Crystal, Symmetry, System, Method, Remark, Result
alpha-quartz SiO2, P3221, "Al on Si's site next to B on Si's site, charge -1, spin 1/2, about C1 symmetry, nucleus: O with 1 B at 1.44 Å and 1 Si at 1.59 Å, 2.35 Å from the atom with the most spin", HSE06, "HSE06, which gave the structure, may spread the hole too far", ¹⁷O isotropic hyperfine coupling constant -2.66 MHz; ¹⁷O dipolar hyperfine coupling T (A∥ = a_iso + 2T) -9.21 MHz; ¹⁷O nuclear quadrupole coupling e²Qq/h -6.10 MHz; EFG asymmetry parameter η 0.34; Voronoi spin population of the atom 0.049 electrons; s-projected spin magnetization within the atom's PAW sphere 0.001 electrons
Mo(O)H + O⁻ channel of DEA to gaseous MoO2H, -, -, CCSD(T)//ωB97X-D3(BJ), not checked against measurements; some of this molecule's thresholds have a large triples correction, thermochemical reaction threshold ΔE(0 K) 5.18 eV
Al2Ti, Cmmm, "off-center Cl on Al's site, the 2d Al site, with the a axis shorter than b", PBEsol, not checked against measurements, "relative formation energy of Cl (most stable site = 0) under extreme Al-rich conditions, at which a native defect forms at no energy cost 1.77 eV; relative formation energy of Cl (most stable site = 0) under extreme Ti-rich conditions, at which a native defect forms at no energy cost 0.11 eV; formation energy relative to the most stable Cl site, at the midpoint of the chemical potential range 0.67 eV"
vacuum-separated HfO2 (001) slab containing 6 cation planes and constructed from the non-centrosymmetric orthorhombic structure (space group Pca2_1), -, "clean slab at -1.5% equibiaxial strain, polar axis along [001], surfaces named for the initial (as-cut) polarization direction", r2SCAN+rVV10, "not checked against measurements; the film left that phase as it relaxed, and what it became depends on the search", "effective coordination number in cation layer 1, counted from the positively polarized surface 4.8; effective coordination number in cation layer 2, counted from the positively polarized surface 6.2; effective coordination number in cation layer 3, counted from the positively polarized surface 6.5; effective coordination number in cation layer 4, counted from the positively polarized surface 6.5; effective coordination number in cation layer 5, counted from the positively polarized surface 6.2; effective coordination number in cation layer 6, counted from the positively polarized surface 4.8"
amorphous InGaZnO4, -, "Ga atom (neighbours O at 1.83, 1.85 and 1.89 Å; nearest metal Ga at 3.10 Å; 2.04 Å from the defect) with the most spin in its sphere at an O vacancy (charge +1; the missing O was bonded to 1 In and 3 Ga; nearest metals Ga at 2.0 Å, Ga at 2.3 Å, Ga at 2.4 Å, In at 2.5 Å and Ga at 3.7 Å)", r2SCAN, a learned potential made the glass; it may ionize in a larger cell; this form is never the stable one in HSE06, s-projected atomic spin population (PAW sphere) 0.120 electrons; p component of the local spin magnetization in the PAW sphere 0.102 electrons; l = 2 spin population in the atom's PAW augmentation sphere 0.003 electrons
pristine Cu(111), -, "reaction [C6H6N]* + HfCpCl3 → Cl* + [C6H6N]Hf(C5H5)Cl2 (HfCpCl3 = trichloro(cyclopentadienyl)hafnium) at a full inhibitor layer of aniline (bound by aniline → C6H6N* + ½ H2; 5.4 per nm²), less one molecule per cell,, surface cell area 1.48 nm²", r2SCAN+rVV10, -, reacting Hf–N bond distance at the saddle point 3.05 Å; reacting Hf–Cl bond distance at the saddle point 2.42 Å; reacting Cl–Cu bond distance at the saddle point 2.74 Å
CuAl2, "I4/mcm, no. 140", chromium-for-copper substitution, r2SCAN, -, q_Bader(Cr) -1.24 e; atomic magnetic moment of chromium 2.59 μB; Ω_rel 5.0 Å^3; d_min(Cr-Cu) 2.43 Å; d_min(Cr-Al) 2.57 Å
polar orthorhombic (Pca21) HfO2 with Sr on 3.12% of the cation sites and compensating vacancies on 1.56% of the O sites, -, "(111) film at -3% biaxial strain, one quasi-random Hf31SrO63 cell, single domain, axis 1 the long one and 3 along the polarization as counted from fluorite", LDA, not checked against measurements, e33 piezoelectric coefficient -2.52 C/m²; e31 piezoelectric coefficient -1.02 C/m²; e32 piezoelectric coefficient -1.90 C/m²; e15 piezoelectric coefficient -0.06 C/m²; e24 piezoelectric coefficient 0.70 C/m²
gaseous MoClBr, -, name: bromochloromolybdenum, ωB97M-V//ωB97X-D3(BJ), -, contribution of molybdenum 4d atomic orbitals to the molecular orbital holding the excess electron in the relaxed anion 76 %; contribution of bromine 4p atomic orbitals to the molecular orbital holding the excess electron in the relaxed anion 12 %; contribution of chlorine 3p atomic orbitals to the molecular orbital holding the excess electron in the relaxed anion 10 %; root-mean-square orbital radius r_rms of the excess electron (relaxed anion) 1.6 Å
SiCl3F* → SiCl3* + F* step on the Si-terminated IrSi(011) slab (axes b < a < c), -, -, rev-vdW-DF2, not checked against measurements, "reaction energy E_rxn, non-interacting separate adsorbates -1.50 eV"
"B-substituted GaN in the layered hexagonal phase, kept flat, with B at 16.7% cation-site occupancy", -, "lattice-matched in plane to wurtzite (0001), biaxially strained by 0%, one SQS supercell (Ga40B8N48)", r2SCAN+rVV10, not checked against measurements, a-axis length 3.070 Å; c-axis lattice constant 5.341 Å
gas-phase reaction Te(tBu)2 + H2O → Te(tBu)(OH) + isobutane, -, -, transition-state theory on ωB97M(2)//PBE0-D3(BJ), not checked against measurements; the barrier from the reactants' complex may be much higher, log10 of the effective first-order rate constant in s⁻¹ for 100 Pa of coreactant at 200 °C -23.9; log10 of the effective first-order rate constant in s⁻¹ for 100 Pa of coreactant at 300 °C -19.2; log10 of the effective first-order rate constant in s⁻¹ for 100 Pa of coreactant at 400 °C -15.9
wurtzite-type ZnO with beryllium substituted on 8.33% of the cation sites, -, "(0001) film, biaxial strain ε = +1%, one Zn44Be4O48 quasirandom cell, no domain walls", r2SCAN, the same calculation in r2SCAN+rVV10 missed its lab check, "effective thin-film piezoelectric coefficient d33,f (substrate-clamped, along the surface normal) 6.40 pm/V"
half-Heusler MgCuSb, -, DFT-r2SCAN optimised crystal structure, r2SCAN+SOC + Boltzmann transport with a constant mean free path, not checked against measurements, "orbital MR (B ⊥ I, Bλ = 100 T nm, three-axis average) 1.7 %; orbital MR (B ⊥ I, Bλ = 1000 T nm, three-axis average) 85 %; ordinary (orbital) longitudinal magnetoresistance averaged over three axes at a field–mean-free-path product of 100 T nm 0.90 %; ordinary (orbital) longitudinal magnetoresistance averaged over three axes at a field–mean-free-path product of 1000 T nm 16 %"
amorphous TiO2 with 4.1 OH per 100 Å² of surface, -, "reaction O-H* + Ti(NMe2)4 → O-Ti(NMe2)3* + HNMe2 (Ti(NMe2)4 = tetrakis(dimethylamido)titanium) at a full inhibitor layer of butanethiol (bound by BuSH + OH* → C4H9S* + H2O; 2.7 per nm²), lateral cell area 1.46 nm², under 10 Pa of gas", transition-state theory on rev-vdW-DF2//r2SCAN+rVV10, "not checked against measurements; a lower path may exist; a surface atom is drawn up, over an unknown barrier; from a constrained structure, not a true saddle; one patch of a glass that a learned potential made; the top may be a constrained point on the way into the layer; with estimated vibrations", log10[k(250 °C)/s⁻¹] for the adsorbed precursor state reacting 4.4
gaseous TiF(OH)2, -, name: fluorodihydroxotitanium, PBE0-D3(BJ)//ωB97X-D3(BJ), not checked against measurements, vertical ionisation energy (VIE) 8.31 eV; adiabatic ionization energy 7.94 eV; vertical electron affinity (VEA) 0.04 eV; adiabatic electron affinity (EA_a) 0.29 eV; vertical detachment energy of the anion 0.84 eV
first transition state in the aqueous cleavage of the Si-N bond of Si(OH)3-NH2 (a cluster model of silicon nitride) by acid hydrolysis with H3O⁺, -, "3 further explicit waters, etchant at 1 mol/L, associative path; at this point: Si-O forms", ωB97M-V/SMD//B3LYP-D4, -, "Wiberg bond index of the Si–N bond to the leaving group 0.51; IAO charge on the central Si atom 1.89 e; net atomic charge of the leaving N from IAO population analysis -0.78 e; WBI(Si–O, forming) 0.21"
"dissociative electron ionisation of an isolated SiH2Cl molecule into SiH2⁺, atomic chlorine and 2 outgoing electrons", -, -, r2SCAN-D4//ωB97X-D3(BJ), not checked against measurements, thermochemical reaction threshold ΔE(0 K) 12.91 eV
"bare NiSi(010), in the setting Pnma, whose b is the shortest axis", -, "Cr atom (in C5CrO5; bonded to 5 C, and to Si and Ni of the surface) of reacted Cr(CO)6 (split into C5CrO5 (on Ni and Si) and CO (on Ni)), coverage 0.89 per nm²", r2SCAN ΔSCF on r2SCAN+rVV10 geometries, "its lab check passed, but had no case like this; the thin slab distorts; the surface is metastable, as it has a lower form; its calibration, in a metal, may not carry over; other products may be lower; less sure for a transition metal in a compound", "E_B(Cr 2p3/2) (E_F = 0, calibrated to one experimental line) 574.60 eV"
initially clean Ru(0001) after adsorption of 11.9 S atoms per nm², -, "reaction H2S(g) → S(surface) + H2(g), 0.76 nm² supercell", rev-vdW-DF2//r2SCAN+rVV10, "r2SCAN+rVV10 missed its lab check; a rebuilt layer, which a real surface needn't reach", "avg. reaction energy, zero to current coverage -1.55 eV"
wurtzite GaN, P63mc, "N on Ga's site, charge +3, spin 1/2, about Cs symmetry, nucleus: Ga with 4 N at 1.93 to 1.97 Å, 4.96 Å from the atom with the most spin", PBEsol on HSE06 geometries, -, nuclear quadrupole coupling constant (NQCC) of gallium-69 11.3 MHz; Voronoi spin population of the atom 0.001 electrons
amorphous In-Ga-Zn oxide (In:Ga:Zn = 10:1:1), -, "In atom (bonded to 6 O; 3.35 Å from the defect) at an O vacancy (charge +2; the missing O was bonded to 2 In and 1 Zn; nearest metals In at 2.1 Å, Zn at 2.2 Å, In at 2.6 Å, In at 3.3 Å and In at 3.4 Å)", HSE06 on r2SCAN geometries, "such values missed their lab check, which had only other elements; a learned potential made the glass", QCC C_Q for In-115 155 MHz
gaseous AsH2(iPr), -, name: isopropylarsine, ωB97M-V without VV10//ωB97X-D3(BJ), not checked against measurements, mean static electronic polarizability ⟨α⟩ 10.8 Å^3
wurtzite-type GaN with zinc substituted on 4.17% and tin on 4.17% of the cation sites, -, "cell and ions relaxed to zero stress, one Ga44Zn2Sn2N48 SQS cell, single ferroelectric domain", LDA, not checked against measurements, C11 355 GPa; C12 136 GPa; C13 101 GPa; C33 394 GPa; C44 92 GPa